Q: What does r2SCAN with HSE06 band edges give for titanium substituting for yttrium in beta-yttrium fluoride (at the chemical potential limit most favorable to the defect) (remark: further charges may be stable)?
A: The defect formation energy of the 0 charge state for E_F at the valence band edge is 0.92 eV.

Q: What does r2SCAN with HSE06 band edges give for oxygen substituting for nitrogen in MgZn2N2 [P-3m1] (in equilibrium with the host's decomposition products) (remark: further charges may be stable)?
A: The defect formation energy of the +1 charge state for E_F at the valence band edge is 0.15 eV.

Task: estimate the r2SCAN with HSE06 band edges result for Cl on O's site in BaSiO3 [R-3m] (site 18h at 0.14 0.86 0.56, in the growth that favours it most) (remark: further charges may be stable).
Answer: defect formation energy of the +1 charge state for E_F at the valence band edge -0.23 eV

Task: estimate the r2SCAN with HSE06 band edges result for magnesium substituting for sodium in NaCuZrS3 [Cmcm] (at the chemical potential limit most favorable to the defect) (remark: further charges may be stable).
Answer: defect formation energy of the +1 charge state for E_F at the valence band edge 0.00 eV

Q: What does r2SCAN with HSE06 band edges give for a chlorine-on-oxygen antisite in ErBi2O4Cl [P4/mmm] (at the chemical potential limit most favorable to the defect) (remark: further charges may be stable)?
A: The defect formation energy of the +1 charge state for E_F at the valence band edge is 0.01 eV.

Q: What does r2SCAN with HSE06 band edges give for Sb on Pb's site in alpha-PbO2 [Pbcn] (in equilibrium with the phases into which the crystal would decompose) (remark: further charges may be stable; Its formation energy is below zero at every Fermi level, so either the crystal takes up this defect in bulk, or a competing phase that would limit it isn't listed)?
A: The defect formation energy of the +1 charge state for E_F at the valence band edge is -1.50 eV.

Q: What does r2SCAN with HSE06 band edges give for ruthenium substituting for hafnium in HfO2 (hafnium oxide) [Pca21] (at the chemical potential limit most favorable to the defect)?
A: The defect formation energy of the +2 charge state for E_F at the valence band edge is -1.65 eV, the defect formation energy of the +1 charge state for E_F at the valence band edge is -0.65 eV, the defect formation energy of the 0 charge state for E_F at the valence band edge is 1.52 eV, the defect formation energy of the -1 charge state for E_F at the valence band edge is 4.39 eV, the defect formation energy of the -2 charge state for E_F at the valence band edge is 8.29 eV and the defect formation energy of the -3 charge state for E_F at the valence band edge is 13.09 eV.

Task: estimate the r2SCAN with HSE06 band edges result for F on O's site in Sr2Sb2O2Se3 [C2/m] (in the growth that favours it most) (remark: By its imaginary polar vibration the perfect crystal would distort at 0 K, and these numbers are for the undistorted form).
Answer: defect formation energy of the +1 charge state for E_F at the valence band edge 0.43 eV

Q: What does r2SCAN with HSE06 band edges give for erbium substituting for silicon in β-silicon nitride (at the chemical potential limit most favorable to the defect)?
A: The defect formation energy of the 0 charge state for E_F at the valence band edge is 5.05 eV and the defect formation energy of the -1 charge state for E_F at the valence band edge is 5.73 eV.

Task: estimate the r2SCAN with HSE06 band edges result for Ta on Hf's site in Hf3N4 [C2/m] (site 4i at 0.23 0 0.73, in the growth that favours it most) (remark: further charges may be stable).
Answer: defect formation energy of the +1 charge state for E_F at the valence band edge -1.76 eV and defect formation energy of the 0 charge state for E_F at the valence band edge 0.12 eV

Q: What does r2SCAN with HSE06 band edges give for molybdenum substituting for niobium in Ba4Nb2O9 [P63/m] (at the chemical potential limit most favorable to the defect) (remark: further charges may be stable)?
A: The defect formation energy of the +1 charge state for E_F at the valence band edge is -3.03 eV, the defect formation energy of the 0 charge state for E_F at the valence band edge is 0.49 eV and the defect formation energy of the -1 charge state for E_F at the valence band edge is 4.63 eV.

Task: estimate the r2SCAN with HSE06 band edges result for sulfur substituting for fluorine in YOF (yttrium oxyfluoride) [Pnma] (at the chemical potential limit most favorable to the defect) (remark: further charges may be stable).
Answer: defect formation energy of the +2 charge state for E_F at the valence band edge -0.47 eV and defect formation energy of the +1 charge state for E_F at the valence band edge 0.33 eV